First-principles data

With LAK on r2SCAN geometries, we obtain for a Ga atom (bonded to 4 O at 1.81 to 1.88 Å) in low-density a-InGaZnO₄ (ρ = 5.24 g/cm³) (defect-free quenched configuration #2) (remark: such values missed their lab check; a learned potential made the glass) a quadrupole coupling C_Q of ⁷¹Ga of 13.5 MHz.